Simulation summary

r2SCAN+rVV10 predicts that trigonal TaAuSe (P-3) has a mass density of 13.69 g/cm3, a ΔE vs. competing phases of 206 meV atom⁻¹, a cohesion energy of 5.27 eV/atom and an electronic DOS g(EF) of 0.42 per eV per atom.